{"compound": "clean Ru(0001)", "system": "surface Ru atom (bonded to H and 9 Ru, and to C of the adsorbate; level with the adsorbate-free surface's top heavy atom; one of 4 alike) beside intact adsorbed HfCp2Me2, coverage 0.99 × 10¹⁴ cm⁻²", "method": "r²SCAN+rVV10", "remark": "partly dissociated, with a bond stretched by over 18%", "length of the Ru–H bond [Å]": 1.92, "d_min(Ru–Ru) [Å]": 2.58, "longest Ru–Ru bond length [Å]": 2.74, "bond length between surface Ru and adsorbate C [Å]": 2.34}